DFT (r2SCAN) predicts that Al1 Cu1 Ga1 (space group R-3m) has a shear modulus of 46 GPa and a Young's modulus of 119 GPa.